Simulation summary

HfTeO₄ (space group Cmmm)
functional: DFT (PBEsol)
remark: doubtful
me*: 0.43 m_e

W2SSeTe2 (space group P3m1)
functional: r²SCAN+rVV10
remark: doubtful
me*: 0.50 m_e

PbCs₂GeI₆ (space group Fm3̄m), +1% biaxial strain in the (001) plane
functional: vdW-DF-cx
me*: 0.12 m_e

ScAuO₂ (space group R3̄m)
functional: DFT-LDA
me*: 0.31 m_e

CdKCO₃F (space group P6̄m2)
functional: DFT-LDA
me*: 0.41 m_e

GeSi₅C₆ (space group P3m1), on the lattice of SnSi5C6
functional: r²SCAN+SOC
me*: 0.45 m_e

ordered Ge₀.₂₅Si₀.₇₅O₂ (space group C2), -1.2% biaxial strain in the (001) plane
functional: SCAN
me*: 0.58 m_e

GeSc2Se2Te2 (space group I-4m2)
functional: DFT (PBE)
me*: 0.52 m_e

SnSi₂O₆ (space group C2)
functional: DFT (PBEsol)
remark: doubtful
me*: 0.57 m_e

LiCH₃O₃ (space group Pna2₁)
functional: PBE+D3(BJ)
me*: 3.18 m_e

TiSi₄C₅ (space group R3m), at 6 GPa
functional: DFT-LDA
me*: 1.09 m_e

Ga3PAs2 (space group P3m1)
functional: DFT (PBE)
me*: 0.03 m_e